Computed values

compound & space group & case & theory & remark & result & measured \\
\hline
FeSn$_4$ & P4/mcc & - & DFT (PBEsol) & without LO-TO splitting & highest phonon wavenumber at q = 0 (without LO–TO splitting) 259 cm⁻¹ & - \\
BiSb$_5$Se$_6$Te$_3$ & Cm & isolated sheet, number of layers: 1 & HSE06+D3(BJ) & - & theoretical E$_g$ (direct) 1.389 eV & - \\
TaPd & P4/nmm & Ga substituting for Ta, 1 in 16 & r2SCAN meta-GGA & - & mean density of states in a window of roughly ±0.4 eV centred on E$_F$ 0.469 states/eV per atom & - \\
PtV$_2$Te$_6$ & C2/m & - & HISS & - & magnetization M 0.40 μB per atom & - \\
La$_2$Y$_2$SnGeO & Cmcm & - & SevenNet-0 (machine-learned potential) & - & polycrystalline shear wave velocity 1.705 km s⁻¹; θ$_D$ from the mean sound velocity 193.3 K & - \\
LiBH$_4$ phase III & - & neutral Li-site vacancy (VLi), simulation box of 48 atoms & TASK & - & maximum spin magnetic moment on a single atom 0.079 μ_B & - \\
WPd5Cu4 & P4/mmm & (110) surface, 3.9 Å film & r²SCAN+SOC & - & mean density of states in a window of roughly ±0.2 eV centred on E$_F$ 0.676 states/eV per atom & - \\
Fe$_2$PdAl$_2$B$_2$ & Cmmm & (100) facet, 7.2 Å slab & r2SCAN meta-GGA & - & work function φ 4.42 eV & - \\
ordered MoS$_{1.25}$Te$_{0.75}$ & Pm & - & GW (G0W0@r²SCAN) & - & theoretical max. energy gap near E$_F$ 1.019 eV; theoretical HOMO-LUMO gap 1.019 eV & - \\
NdTlSe$_2$ & R$\bar{3}$m & (11$\bar{2}$0) facet, 4.2 Å slab & PBEsol+SOC & not the ground state & work function φ 4.43 eV & - \\
TiTaC2 & P4mm & Zr substituting for Ta (site 3 of 3), 1 in 12 & mBEEF & - & mean density of states in a window of roughly ±0.4 eV centred on E$_F$ 0.269 states/eV per atom & - \\
Ag$_4$Zn$_2$Al & Cmmm & Si-on-Al substitution (SiAl), substituted fraction x = 1/4 & DFT (PBEsol) & doubtful & mean density of states in a window of roughly ±0.4 eV centred on E$_F$ 0.270 states/eV per atom & - \\
ordered Al$_{1.5}$Ga$_{0.5}$S$_3$ & Cm & - & DFT (PBEsol) & - & polycrystalline shear wave velocity 2.793 km s⁻¹; θ$_D$ from the mean sound velocity 321.1 K & - \\
Ca3SiO & Imma & Hf substituting for Ca (10-fold site), 1 in 18 & PET-OMat-S (machine-learned potential) & - & substitutional energy 1.74 eV & - \\
Ca2Cu3Ga & P63/mmc & (10-10) surface, 9.2 Å film & DFT (PBEsol) & - & surface energy σ 0.84 J/m² & - \\
Ta5Se2 & - & neutral Ta vacancy (next to 14 Ta) in a sheet, 28-atom cell & MS0 & - & mean density of states in a window of roughly ±0.4 eV centred on E$_F$ 0.732 states/eV per atom & - \\
Mo$_3$PtSeS$_3$Te$_4$ & R3m & - & MVS & - & mean density of states in a window of roughly ±0.4 eV centred on E$_F$ 0.292 states/eV per atom & - \\
MgCu$_2$GeSe$_4$ & I$\bar{4}$2m & - & HSE06 hybrid DFT & - & formation enthalpy -0.63 eV/atom & - \\
W$_2$Fe$_3$P & P6$_3$/mmc & (10$\bar{1}$0) facet, 4.1 Å slab & r2SCAN meta-GGA & - & average nearest-neighbor distance 2.396 angstrom; film thickness measured between the outermost atomic centers 2.720 angstrom; shortest interatomic distance d$_{min}$ 2.351 angstrom & - \\
CuInSnSe$_4$ & I$\bar{4}$ & - & revM06 & - & theoretical energy gap 2.97 eV & CuInSnSe4 (tetragonal): band gap 0.71 eV \\
CdZn$_2$O$_3$ & Pm & neutral O-site vacancy (VO) (site 1 of 6), simulation box of 24 atoms & DFT-LDA & - & theoretical max. energy gap near E$_F$ 0.957 eV; theoretical HOMO-LUMO gap 0.957 eV & - \\
Ba$_2$Pt$_5$Si & I4mm & As-on-Si substitution (AsSi), substituted fraction x = 1/4 & SOGGA & - & mean density of states in a window of roughly ±0.4 eV centred on E$_F$ 0.333 states/eV per atom & - \\
RbAuS2 & Cmcm & (100) surface, 11.4 Å film & DFT (PBEsol) & - & theoretical energy gap 0.49 eV & - \\
bcc Ta & - & (311) facet, 6.4 Å slab & ADP (force field) & - & surface energy σ 3.18 J/m² & Ta (bcc, Im-3m): mean surface energy 2.8 J/m² \\